* Sc2CuGa3 in Pmm2: r2SCAN meta-GGA ε2 at 0.5 eV excluding the intraband (Drude) term 39, ε2 at 0.75 eV excluding the intraband (Drude) term 29, ε2 at 1 eV excluding the intraband (Drude) term 23, ε2 at 1.25 eV excluding the intraband (Drude) term 25, ε2 at 1.5 eV excluding the intraband (Drude) term 20, ε2 at 2 eV excluding the intraband (Drude) term 18
* LaHf4Se8 in R-3m: r2SCAN+rVV10 ε2 at 3 eV excluding the intraband (Drude) term 4.6, ε2 at 5 eV excluding the intraband (Drude) term 6.7
* TaTe4 in P4/mcc: r2SCAN+rVV10 ε2 at 0.5 eV excluding the intraband (Drude) term 22, ε2 at 0.75 eV excluding the intraband (Drude) term 7.8, ε2 at 1 eV excluding the intraband (Drude) term 5.7, ε2 at 1.25 eV excluding the intraband (Drude) term 16, ε2 at 1.5 eV excluding the intraband (Drude) term 14, ε2 at 2 eV excluding the intraband (Drude) term 17
* As2Se3 in P-31c: r2SCAN+rVV10 ε2 at 0.5 eV excluding the intraband (Drude) term 7.5, ε2 at 0.75 eV excluding the intraband (Drude) term 14, ε2 at 1 eV excluding the intraband (Drude) term 14, ε2 at 1.25 eV excluding the intraband (Drude) term 25, ε2 at 1.5 eV excluding the intraband (Drude) term 23, ε2 at 2 eV excluding the intraband (Drude) term 34
* Zr2Cu2In in P4/mbm: r2SCAN meta-GGA ε2 at 0.5 eV excluding the intraband (Drude) term 31, ε2 at 0.75 eV excluding the intraband (Drude) term 32, ε2 at 1 eV excluding the intraband (Drude) term 42, ε2 at 1.25 eV excluding the intraband (Drude) term 31, ε2 at 1.5 eV excluding the intraband (Drude) term 22, ε2 at 2 eV excluding the intraband (Drude) term 25
* In9Sn2Bi in P4/mmm: r2SCAN meta-GGA ε2 at 0.5 eV excluding the intraband (Drude) term 143, ε2 at 0.75 eV excluding the intraband (Drude) term 74, ε2 at 1 eV excluding the intraband (Drude) term 48, ε2 at 1.25 eV excluding the intraband (Drude) term 31, ε2 at 1.5 eV excluding the intraband (Drude) term 23, ε2 at 2 eV excluding the intraband (Drude) term 21
* RuAl14 in P42/mnm: r2SCAN meta-GGA ε2 at 0.5 eV excluding the intraband (Drude) term 216, ε2 at 0.75 eV excluding the intraband (Drude) term 138, ε2 at 1 eV excluding the intraband (Drude) term 112, ε2 at 1.25 eV excluding the intraband (Drude) term 94, ε2 at 1.5 eV excluding the intraband (Drude) term 63, ε2 at 2 eV excluding the intraband (Drude) term 37
* Pd2PtSe6 in C2/m: r2SCAN+rVV10 ε2 at 0.5 eV excluding the intraband (Drude) term 2.4, ε2 at 0.75 eV excluding the intraband (Drude) term 7.5, ε2 at 1 eV excluding the intraband (Drude) term 9.9, ε2 at 1.25 eV excluding the intraband (Drude) term 25, ε2 at 1.5 eV excluding the intraband (Drude) term 23, ε2 at 2 eV excluding the intraband (Drude) term 23